* YCuSi₂ (131) surface [Cmcm]: r2SCAN+rVV10 WF 4.36 eV
* Fe5Co4Al [P4/mmm]: phonons alone in PBEsol, with the spins held in order, at 300 K phonon-limited electron mean free path at room temperature 32.7 nm, ρph(300 K) 5.17 uOhm cm
* Re₂PS₄I₂ [P1̄], temperature: 300: r2SCAN+rVV10 highest directional κL at room temperature (r2SCAN+vdW) 5.3 W/m·K, direction-averaged phonon thermal conductivity of the isotopically pure crystal at room temperature from the Boltzmann transport equation with r2SCAN 3.15 W/m·K, four-phonon contribution to the total scattering rate of heat-carrying phonons at room temperature (BTE, r2SCAN) 12.0 %, Λ at κ_cum/κL = 0.5 (r2SCAN phonon BTE, 300 K) 25.6 nm
* Hf₄V₃C₃Cl₈ [P3̄m1]: r2SCAN enthalpy of formation -1.55 eV per atom